Calculated properties

Compound & Space group & System & Functional & Remark & Result \\
\hline
CoAgAl4 (11-20) & R-3m & t_film = 4.1 Å & GGA-PBE & doubtful & electronic DOS in a window of about ±0.2 eV centered on the Fermi energy 0.531 states/eV per atom \\
ScHfCu2 (110) & P4/mmm & t_film = 4.5 Å & GGA-PBEsol & - & electronic DOS in a window of about ±0.2 eV centered on the Fermi energy 1.294 states/eV per atom \\
GeSb2Se2Te2 & R3m & neutral Te vacancy (3-fold site), 28-atom cell, from the pure elements & PET-MAD-S 1.6 (machine-learned potential) & doubtful: it includes the strain energy of another functional's geometry & energy of formation 1.64 eV \\
BSbO4 & I41/amd & Mo substituting for Sb, 25% Mo & GGA-PBEsol & - & total spin magnetic moment of the cell 0.969 μ_B; largest atomic spin magnetic moment 0.525 μ_B \\
HfSnO4 (100) & Cmmm & t_film = 16.9 Å & optB88-vdW & - & surface formation energy 1.20 J/m^2 \\
AsSbSTe2 & R3m & nanosheet, 1-layer & LDA & - & CBM depth below vacuum 4.35 eV \\
WTiNb2O8 & Pm & - & PET-OMat-S (machine-learned potential) & - & highest Gamma-point phonon wavenumber of the calculated cell 686.5 cm⁻¹ \\
SnSi3Ge4 & R3m & neutral Si-on-Sn antisite defect, periodic cell with 32 atoms & GFN1-xTB (tight binding) & - & electronic DOS in a window of about ±0.4 eV centered on the Fermi energy 0.074 states/eV per atom \\
B2 RuAl & Pm-3m & (110) surface, 16.8 Å film & PET-OMAD-S (machine-learned potential) & - & surface formation energy 2.35 J/m^2 \\
HfTiGeSi3 (100) & C2 & t_film = 6.5 Å & r2SCAN+D3(BJ)-ATM & - & electronic DOS in a window of about ±0.2 eV centered on the Fermi energy 0.495 states/eV per atom \\
ZnCdGa4O8 & F-43m & - & LDA & doubtful & harmonic average of the effective mass of holes over crystal directions 2.041 m_0 \\
Ti3CrCN3 (010) & Cm & t_film = 4.5 Å & r²SCAN & doubtful: it includes the strain energy of another functional's geometry & surface formation energy 3.24 J/m^2 \\
TiNbCo4 & F-43m & neutral Ti monovacancy, periodic cell with 24 atoms & r²SCAN & doubtful & total spin magnetic moment of the cell 19.98 μ_B \\
CoNi2Si6 & I4/mmm & - & GGA-PBE & - & unit-cell parameter a 3.824 Å; c 16.14 Å; crystallographic density D_x 4.853 g/cm³; average nearest-neighbor distance ⟨d_NN⟩ 2.324 Å; shortest interatomic contact 2.320 Å \\
NbP (110) & I41md & t_film = 5.9 Å & vdW-DF-C09 & - & WF 3.83 eV \\
PbCl2-type ThS2 (001) & - & t_film = 12.8 Å & PET-MAD-S 1.6 (machine-learned potential) & - & surface formation energy 0.85 J/m^2 \\